First-principles data

HSE06 on r2SCAN geometries gives an In atom (with a share of the trapped electrons; neighbours O at 2.18, 2.23, 2.28 and 2.38 Å; nearest metal Zn at 2.57 Å; 1.72 Å from the defect) at an O vacancy holding one H (charge -1; as H on metal; the missing O was bonded to 3 In and 1 Zn; nearest metals In at 1.7 Å, Zn at 2.0 Å, In at 2.5 Å, In at 2.7 Å and In at 2.8 Å) in amorphous InGaZnO4 of low density (5.53 g/cm³) (remark: such values missed their lab check, which had only other elements; a learned potential made the glass; it may ionize in a larger cell; metals trap two of the electrons, and in HSE06 such forms are almost never as stable as charge +1) a ¹¹⁵In NMR quadrupolar coupling parameter C_Q of -282 MHz and a quadrupolar asymmetry parameter ηQ of 0.27. LAK on r2SCAN geometries gives an In atom (bonded to 5 O; 2.44 Å from the defect) at interstitial H (charge -1; as a hydroxyl; nearest metals In at 2.4 Å, In at 2.6 Å, In at 2.6 Å, Ga at 2.7 Å and In at 3.0 Å) in amorphous phase of In-Ga-Zn-O with 5:1:3 cation stoichiometry (remark: such values missed their lab check, which had only other elements; a learned potential made the glass; the structure isn't a minimum in HSE06; it may ionize in a larger cell; metals trap two of the electrons, and in HSE06 such forms are almost never as stable as charge +1) a ¹¹⁵In NMR quadrupolar coupling parameter C_Q of -88 MHz.